Hf2NiSn3 (R-3m, No. 166) was studied in hybrid DFT (HSE06), where its elastic tensor component C44 equals 39.62 GPa, its isotropic Poisson ratio (VRH) equals 0.326, its longitudinal acoustic velocity (polycrystalline average) equals 3.999 km/s, its v_t (polycrystal) equals 2.034 km/s and its Debye temperature derived from elastic moduli equals 250.8 K.
Within PET-MAD-S 1.6 (machine-learned potential), SrZnSi2N4 (I-4, No. 82) is found to have an elastic tensor component C44 of 103.6 GPa, an isotropic Poisson ratio (VRH) of 0.295, a longitudinal acoustic velocity (polycrystalline average) of 7.385 km/s, a v_t (polycrystal) of 3.982 km/s and a Debye temperature derived from elastic moduli of 581.1 K.
Within SevenNet-l3i5 (machine-learned potential), Sn2PbSi (P-6m2, No. 187) (remark: doubtful: it relaxed to a cell whose proportions differ from the given one's by over 8%) is found to have an elastic tensor component C44 of 7.66 GPa, an isotropic Poisson ratio (VRH) of 0.382, a longitudinal acoustic velocity (polycrystalline average) of 2.919 km/s, a v_t (polycrystal) of 1.275 km/s and a Debye temperature derived from elastic moduli of 132.7 K.
K2NiBr5 (I4mm, No. 107) was studied in SevenNet-l3i5 (machine-learned potential), where its elastic tensor component C44 equals 4.03 GPa, its isotropic Poisson ratio (VRH) equals 0.365, its longitudinal acoustic velocity (polycrystalline average) equals 2.230 km/s, its v_t (polycrystal) equals 1.029 km/s and its Debye temperature derived from elastic moduli equals 107.4 K.
Within PET-OMAD-S (machine-learned potential), V2Cu3Zn (P4/mmm, No. 123) is found to have an elastic tensor component C44 of 108.2 GPa, an isotropic Poisson ratio (VRH) of 0.344, a longitudinal acoustic velocity (polycrystalline average) of 5.279 km/s, a v_t (polycrystal) of 2.572 km/s and a Debye temperature derived from elastic moduli of 374.6 K.
Within PET-OMat-S (machine-learned potential), AgAl7 (P4/mmm, No. 123) is found to have an elastic tensor component C44 of 15.40 GPa, an isotropic Poisson ratio (VRH) of 0.394, a longitudinal acoustic velocity (polycrystalline average) of 5.242 km/s, a v_t (polycrystal) of 2.191 km/s and a Debye temperature derived from elastic moduli of 288.7 K.
TiAgAl2 (P4mm) was studied in PET-OMat-S (machine-learned potential), where its elastic tensor component C44 equals 38.64 GPa, its isotropic Poisson ratio (VRH) equals 0.370, its longitudinal acoustic velocity (polycrystalline average) equals 5.157 km/s, its v_t (polycrystal) equals 2.342 km/s and its Debye temperature derived from elastic moduli equals 307.8 K.
Within PET-OMAD-S (machine-learned potential), Hg3STe2 (P6_3mc, No. 186) is found to have an elastic tensor component C44 of 10.27 GPa, an isotropic Poisson ratio (VRH) of 0.376, a longitudinal acoustic velocity (polycrystalline average) of 2.761 km/s, a v_t (polycrystal) of 1.233 km/s and a Debye temperature derived from elastic moduli of 131.2 K.
YAgSe2 (P-3m1, No. 164) was studied in PET-OMAD-S+D3(BJ) (machine-learned potential), where its elastic tensor component C44 equals 22.51 GPa, its isotropic Poisson ratio (VRH) equals 0.334, its longitudinal acoustic velocity (polycrystalline average) equals 3.949 km/s, its v_t (polycrystal) equals 1.973 km/s and its Debye temperature derived from elastic moduli equals 235.2 K.
Within SevenNet-l3i5 (machine-learned potential), Sr4PbO5 (I4, No. 79) is found to have an elastic tensor component C44 of 40.90 GPa, an isotropic Poisson ratio (VRH) of 0.254, a longitudinal acoustic velocity (polycrystalline average) of 4.785 km/s, a v_t (polycrystal) of 2.748 km/s and a Debye temperature derived from elastic moduli of 347.2 K.
Within MACE-MPA-0 (machine-learned potential), ScIn2Ga2N5 (R3m, No. 160) is found to have an elastic tensor component C44 of 25.79 GPa, an isotropic Poisson ratio (VRH) of 0.341, a longitudinal acoustic velocity (polycrystalline average) of 5.553 km/s, a v_t (polycrystal) of 2.725 km/s and a Debye temperature derived from elastic moduli of 377.3 K.
Within PET-OMat-S+D3(BJ) (machine-learned potential), ZrSHCl (R3m, No. 160) is found to have an elastic tensor component C44 of 8.68 GPa and an isotropic Poisson ratio (VRH) of 0.272.
Within SevenNet-0 (machine-learned potential), YHf2N3 (P-3m1, No. 164) is found to have an elastic tensor component C44 of 111.5 GPa, an isotropic Poisson ratio (VRH) of 0.300, a longitudinal acoustic velocity (polycrystalline average) of 5.631 km/s, a v_t (polycrystal) of 3.008 km/s and a Debye temperature derived from elastic moduli of 430.6 K.
SrAg2S2 (P-3m1) was studied in PET-OMat-S (machine-learned potential), where its elastic tensor component C44 equals 18.28 GPa, its isotropic Poisson ratio (VRH) equals 0.324, its longitudinal acoustic velocity (polycrystalline average) equals 3.983 km/s, its v_t (polycrystal) equals 2.032 km/s and its Debye temperature derived from elastic moduli equals 239.6 K.
Within MACE-MPA-0 (machine-learned potential), TaPtNi2 (I4/mmm, No. 139) is found to have an elastic tensor component C44 of 148.2 GPa, an isotropic Poisson ratio (VRH) of 0.308, a longitudinal acoustic velocity (polycrystalline average) of 5.029 km/s, a v_t (polycrystal) of 2.651 km/s and a Debye temperature derived from elastic moduli of 368.7 K.
Within PET-OMat-S (machine-learned potential), HfZrSi (P4/nmm, No. 129) is found to have an elastic tensor component C44 of 65.10 GPa and an isotropic Poisson ratio (VRH) of 0.358.
SrSn2Te3 (P-3m1, No. 164) was studied in PET-OMat-S (machine-learned potential), where its elastic tensor component C44 equals 34.56 GPa, its isotropic Poisson ratio (VRH) equals 0.249, its longitudinal acoustic velocity (polycrystalline average) equals 3.418 km/s, its v_t (polycrystal) equals 1.975 km/s and its Debye temperature derived from elastic moduli equals 199.7 K.
LaPdTe (P-6m2, No. 187) was studied in PET-OMat-S (machine-learned potential), where its elastic tensor component C44 equals 35.79 GPa, its isotropic Poisson ratio (VRH) equals 0.313, its longitudinal acoustic velocity (polycrystalline average) equals 3.863 km/s, its v_t (polycrystal) equals 2.014 km/s and its Debye temperature derived from elastic moduli equals 227.5 K.
HfZrVN3 (P3m1, No. 156) was studied in PET-OMat-S (machine-learned potential) (remark: not the ground state), where its elastic tensor component C44 equals 167.4 GPa, its isotropic Poisson ratio (VRH) equals 0.262, its longitudinal acoustic velocity (polycrystalline average) equals 6.676 km/s, its v_t (polycrystal) equals 3.792 km/s and its Debye temperature derived from elastic moduli equals 564.9 K.
Zn2In3 (P-3m1, No. 164) was studied in MACE-MPA-0 (machine-learned potential) (remark: doubtful: it relaxed to a cell whose proportions differ from the given one's by over 8%), where its elastic tensor component C44 equals 2.91 GPa, its isotropic Poisson ratio (VRH) equals 0.466, its longitudinal acoustic velocity (polycrystalline average) equals 2.451 km/s, its v_t (polycrystal) equals 0.615 km/s and its Debye temperature derived from elastic moduli equals 72.68 K.
Within hybrid DFT (HSE06), MgLaScCd (F-43m) is found to have an elastic tensor component C44 of 42.60 GPa, an isotropic Poisson ratio (VRH) of 0.273, a longitudinal acoustic velocity (polycrystalline average) of 4.132 km/s, a v_t (polycrystal) of 2.308 km/s and a Debye temperature derived from elastic moduli of 255.4 K.
Within hybrid DFT (HSE06), CdRh2Al (Fm-3m, No. 225) is found to have an elastic tensor component C44 of 78.77 GPa, an isotropic Poisson ratio (VRH) of 0.323, a longitudinal acoustic velocity (polycrystalline average) of 5.378 km/s, a v_t (polycrystal) of 2.749 km/s and a Debye temperature derived from elastic moduli of 374.3 K.
GaSc4InN6 (P3m1) was studied in PET-OMAD-S (machine-learned potential), where its elastic tensor component C44 equals 110.7 GPa, its isotropic Poisson ratio (VRH) equals 0.238, its longitudinal acoustic velocity (polycrystalline average) equals 7.960 km/s, its v_t (polycrystal) equals 4.668 km/s and its Debye temperature derived from elastic moduli equals 690.9 K.
Y2SbTe (R-3m, No. 166) was studied in PET-MAD-S 1.6 (machine-learned potential), where its elastic tensor component C44 equals 42.08 GPa, its isotropic Poisson ratio (VRH) equals 0.272, its longitudinal acoustic velocity (polycrystalline average) equals 4.065 km/s, its v_t (polycrystal) equals 2.277 km/s and its Debye temperature derived from elastic moduli equals 243.8 K.
Mo2RuNi (I4/mmm, No. 139) was studied in PET-OMat-S (machine-learned potential), where its elastic tensor component C44 equals 155.6 GPa, its isotropic Poisson ratio (VRH) equals 0.305, its longitudinal acoustic velocity (polycrystalline average) equals 6.232 km/s, its v_t (polycrystal) equals 3.300 km/s and its Debye temperature derived from elastic moduli equals 456.1 K.
tetragonal zircon BiVO4 (I41/amd) was studied in DFT (r2SCAN), where its elastic tensor component C44 equals 36.98 GPa, its isotropic Poisson ratio (VRH) equals 0.364, its longitudinal acoustic velocity (polycrystalline average) equals 5.308 km/s, its v_t (polycrystal) equals 2.457 km/s and its Debye temperature derived from elastic moduli equals 339.0 K.
Within DFT-PBEsol, full-Heusler LiIrGa2 is found to have an elastic tensor component C44 of 89.05 GPa and an isotropic Poisson ratio (VRH) of 0.359.
V4ZnCuC2 (P-6m2, No. 187) was studied in DFT-PBEsol, where its elastic tensor component C44 equals 71.45 GPa, its isotropic Poisson ratio (VRH) equals 0.295, its longitudinal acoustic velocity (polycrystalline average) equals 6.775 km/s, its v_t (polycrystal) equals 3.654 km/s and its Debye temperature derived from elastic moduli equals 540.0 K.
BaPd2Sn (R-3m) was studied in MACE-MPA-0 (machine-learned potential), where its elastic tensor component C44 equals 12.95 GPa, its isotropic Poisson ratio (VRH) equals 0.287, its longitudinal acoustic velocity (polycrystalline average) equals 3.162 km/s, its v_t (polycrystal) equals 1.727 km/s and its Debye temperature derived from elastic moduli equals 191.6 K.
Within SevenNet-0 (machine-learned potential), Rb3LaCl6 (R-3, No. 148) is found to have an elastic tensor component C44 of 5.96 GPa, an isotropic Poisson ratio (VRH) of 0.330, a longitudinal acoustic velocity (polycrystalline average) of 2.997 km/s, a v_t (polycrystal) of 1.510 km/s and a Debye temperature derived from elastic moduli of 149.6 K.
TiNiAl (P63/mmc) was studied in MACE-MPA-0 (machine-learned potential), where its elastic tensor component C44 equals 40.35 GPa, its isotropic Poisson ratio (VRH) equals 0.321, its longitudinal acoustic velocity (polycrystalline average) equals 6.171 km/s, its v_t (polycrystal) equals 3.167 km/s and its Debye temperature derived from elastic moduli equals 439.6 K.
Within SevenNet-0 (machine-learned potential), Mg2YRu2 (I4/mmm, No. 139) is found to have an elastic tensor component C44 of 31.59 GPa and an isotropic Poisson ratio (VRH) of 0.389.